Computed values

HSE06 predicts that Sr3P4 in Fdd2, no. 43 has a calculated minimum direct band gap of 1.69 eV and a calculated E_gap with SO coupling of 1.49 eV.
r2SCAN predicts that CaLa2Cu2Zn2Si4 in Immm, no. 71 has a real part of the dielectric constant at a wavelength of 633 nm of 7.8 and an imaginary part of the dielectric constant at a wavelength of 633 nm of 20.
r2SCAN+U predicts that Cd2MnNbO6 in C2/m has a NN Mn–O separation of 1.93 angstrom, a NN Nb–O separation of 1.96 angstrom and a NN Cd–O separation of 2.15 angstrom.
r2SCAN predicts that Sc3SeS3 in I4132 has an average Bader charge of Sc of 1.78 e, an average Bader charge of Se of -1.39 e and an average Bader charge of S of -1.32 e.